Within hybrid DFT (HSE06), the (11-20) surface of Hf2ZrNbN4 (space group R-3m) (6.3 Å film) is found to have a computed band gap of 0.00 eV.

Within DFT (r2SCAN), NiAuSn2 (space group Pmmn) is found to have a volume of 20.0 Å³ per atom.

Within DFT (r2SCAN), NbPt (space group #123) is found to have a density of states within about 0.4 eV of the Fermi level of 0.583 states/eV per atom.

Within hybrid DFT (HSE06), the (010) surface of ordered Ga<sub>0.6</sub>Al<sub>0.4</sub>As<sub>0.8</sub>Sb<sub>0.2</sub> (space group #8) (film thickness 8.2 Å) is found to have an electron affinity of 3.87 eV.